Computed values

According to PBEsol on HSE06 geometries, a substitutional magnesium dopant in germanium (at the measured lattice, charge -1, spin 1/2, about Cs symmetry, nucleus: Ge with 4 Ge at 2.45 Å, 3.88 Å from the atom with the most spin, mean of 2 alike) (remark: not fully relaxed; probably depends on the cell's size; sensitive to the k-mesh; the isotropic part lacks core polarization) has an isotropic ⁷³Ge hyperfine constant of -2.50 MHz and a ⁷³Ge anisotropic hf coupling A_aniso (A∥ = A_iso + 2A_aniso) of -1.62 MHz.
At the r²SCAN on HSE06 geometries level, a manganese atom occupying a silicon lattice site in zinc blende SiGe (space group F-43m) (an ordered alloy, charge 0, spin 3/2, about C3v symmetry, nucleus: Ge with 3 Si at 2.37 to 2.40 Å and 1 Mn at 2.51 Å, 2.51 Å from the atom with the most spin, mean of 3 alike) (remark: may be spin-contaminated; sensitive to the k-mesh; the isotropic part lacks core polarization) shows an isotropic ⁷³Ge hyperfine constant of 12.7 MHz and a ⁷³Ge anisotropic hf coupling A_aniso (A∥ = A_iso + 2A_aniso) of 3.30 MHz.
At the r²SCAN on HSE06 geometries level, Hf on Ge's site next to P on Ge's site in α-quartz GeO2 (space group P3121) (charge 0, spin 1/2, about C1 symmetry, nucleus: Ge with 3 O at 1.77 to 1.79 Å, with the most spin) (remark: this charge is never the stable one; the isotropic part lacks core polarization) shows an isotropic ⁷³Ge hyperfine constant of -807 MHz and a ⁷³Ge anisotropic hf coupling A_aniso (A∥ = A_iso + 2A_aniso) of -18.8 MHz.
At the DFT-HSE06 level, Ge on Al's site next to S on N's site in wurtzite AlN (space group P63mc) (charge -1, spin 1/2, about Cs symmetry, nucleus: Ge with 2 N at 2.00 Å, 1 S at 2.52 Å and 2 Al at 2.58 Å, part of the defect and with the most spin) (remark: the isotropic part lacks core polarization) shows an isotropic ⁷³Ge hyperfine constant of -77.3 MHz and a ⁷³Ge anisotropic hf coupling A_aniso (A∥ = A_iso + 2A_aniso) of -28.5 MHz.